{"compound": "cubic TaN", "method": "GGA-PBEsol", "crystallographic density D_x [g/cm^3]": 15.43, "nearest-neighbor distance averaged over all atoms [Å]": 2.189, "lattice constant a [Å]": 4.379, "average of the 6 shortest interatomic distances from the Ta site [Å]": 2.189, "experiment": "density = 15.6 g/cm³ (δ, fcc), a = 4.33 Å (cubic)"}
{"compound": "BaSc2HfO6", "space_group": "P4/mmm", "method": "GGA-PBE", "crystallographic density D_x [g/cm^3]": 6.354, "nearest-neighbor distance averaged over all atoms [Å]": 2.150, "lattice constant a [Å]": 3.999, "c lattice constant [Å]": 8.200, "average of the 6 shortest interatomic distances from the Sc site [Å]": 2.038}
{"compound": "VMoO5", "space_group": "I4mm", "method": "GGA-PBE", "crystallographic density D_x [g/cm^3]": 3.226, "nearest-neighbor distance averaged over all atoms [Å]": 1.825, "lattice constant a [Å]": 5.109, "c lattice constant [Å]": 8.949, "average of the 5 shortest interatomic distances from the V site [Å]": 1.833}
{"compound": "ScMn6Sn6", "space_group": "P6/mmm", "system": "spins alternating (10-11) planes", "method": "GGA-PBEsol", "crystallographic density D_x [g/cm^3]": 8.248, "nearest-neighbor distance averaged over all atoms [Å]": 2.712}